Computed values

Task: estimate the the study of a defect in DD-RSH-CAM (with r2SCAN's lattice and size correction) result for interstitial Ag in Ruddlesden-Popper Ba2ZrO4 (I4/mmm).
Answer: defect's donor level by DD-RSH-CAM, below the conduction-band bottom 1.07 eV, defect's acceptor level by DD-RSH-CAM, above the valence-band top 4.88 eV and defect's deepest level by DD-RSH-CAM, from the nearer band edge 1.34 eV

Task: estimate the HSE06 hybrid DFT result for CdHfN2 (P3m1).
Answer: theoretical least direct gap 2.16 eV and theoretical band gap with spin-orbit coupling 2.10 eV

Q: What does r2SCAN meta-GGA give for Y₂CaO (R3̄m)?
A: The bulk modulus is 54 GPa.

Task: estimate the r2SCAN meta-GGA result for SrTi2As2O (P4/mmm).
Answer: shear modulus 27 GPa and Young's modulus 73 GPa

Task: estimate the HSE06 hybrid DFT result for Ca₂RuO₄ (dicalcium ruthenate) (Pbca).
Answer: theoretical band gap 0.96 eV

Q: What does HSE06 hybrid DFT give for TiO2 (P-3m1)?
A: The net magnetic moment is 0.00 μB/atom.

Q: What does DFT (PBEsol) give for the (21̄1̄2) surface plane of Ti₆CN (P3̄1c)?
A: The surface energy is 2.25 J/m2.

Task: estimate the r2SCAN meta-GGA result for HgAs₂O₆ (P3̄1m).
Answer: formation energy -1.14 eV/atom

Task: estimate the r2SCAN0 result for RuHf₇O₁₆ (R3̄m).
Answer: density 10.48 g/cm³

Q: What does r2SCAN meta-GGA give for the (001) surface of MnFe4Ge (Cmmm)?
A: The surface energy is 1.85 J/m2.

Task: estimate the r2SCAN meta-GGA result for W (Im-3m).
Answer: bulk modulus 322 GPa
As measured, it has a bulk modulus of 311 GPa (bcc).

Q: What does DFT-LDA give for the (10-10) surface of Y3SiN2 (P63/mmc)?
A: The surface energy is 1.20 J/m2.